Simulation summary

compound & system & theory & remark & result \\
\hline
a bilayer of SnSSe (S-Sn-Se from the bottom) on ZrSe2 in AbC BaC stacking & sites lettered from the bottom, anions in capitals, strained to a common lattice & HSE06-D3(BJ) on r²SCAN+rVV10 geometries & not checked against measurements & electrostatic potential step (vacuum above minus below) 235.9 mV \\
bilayer of GaSe-type Ga2SSe (S-Ga-Ga-Se from the bottom) on SnS2 in AbC AbbA stacking & site order bottom to top, uppercase = anion, coherently strained layers & HSE06-D3(BJ) on r²SCAN+rVV10 geometries & not checked against measurements & electrostatic potential step (vacuum above minus below) 225.0 mV \\
a parallel bilayer of GaSe in AbbA BccB stacking & under a vertical pressure of 1 GPa, sites lettered from the bottom, anions in capitals & optB86b-vdW & not checked against measurements & electrostatic potential step (vacuum above minus below) -33.0 mV; interlayer shear mode of rigid layers 16.8 cm-1; interlayer breathing mode of rigid layers 31.3 cm-1; mean electrostatic potential at the upper layer's atoms minus the lower's -33.9 mV \\